Calculated properties

Ta7W [Im-3m, #229] / DFT-PBE / DOS near E_F (about ±0.2 eV) 1.226 states/eV per atom
PdCd3 [Pm-3m, #221] / DFT-PBE / DOS near E_F (about ±0.2 eV) 0.319 states/eV per atom / Fermi-surface average of v_F 11.70 10⁵ m/s / shear modulus (VRH average) 23.59 GPa / polycrystalline Young's modulus (Hill) 64.66 GPa / elastic tensor component C11 98.70 GPa / elastic tensor component C12 75.50 GPa
Sr2ZrRuO6 [I4/m] / DFT-PBEsol / DOS near E_F (about ±0.2 eV) 0.258 states/eV per atom / spin polarization P close to the Fermi level -93.87 %
Ta2WPtSi4 [Pm, #6], +1.5% uniaxial deformation along [010], cell otherwise fixed / DFT-PBEsol / DOS near E_F (about ±0.2 eV) 0.596 states/eV per atom
TiVO4, 2D slab, +0.75% in-plane uniaxial strain perpendicular to the shortest lattice vector / WC / DOS near E_F (about ±0.2 eV) 0.530 states/eV per atom / spin polarization P close to the Fermi level 99.98 % / maximum site-projected spin moment 0.770 Bohr magnetons
HfMoCN [P3m1, #156] / rSCAN / DOS near E_F (about ±0.2 eV) 0.356 states/eV per atom / Fermi-surface average of v_F 3.582 10⁵ m/s
TiNbMoSi6 [P2, #3], (001) plane strained biaxially by +2.25% / DFT-r2SCAN / DOS near E_F (about ±0.2 eV) 0.302 states/eV per atom / strain-induced change in total energy 19.05 meV per atom / mean biaxial stress (tension positive) 9.489 GPa
Zr3CN [R-3, #148], uniaxial strain ∥ [0001]: +0.8% / DFT-r2SCAN / DOS near E_F (about ±0.2 eV) 0.687 states/eV per atom / strain-induced change in total energy 0.850 meV per atom / σ (uniaxial, tension positive) 2.358 GPa